1. COOH adsorbed on Ir(211) precovered with 1.6 (EtCp) per nm², 1.82 nm² cell: RPBE//rev-vdW-DF2 (remark: the same calculation in rev-vdW-DF2 missed its lab check on clean surfaces) formation energy referenced to gas-phase H2O, CH4 and H2 1.41 eV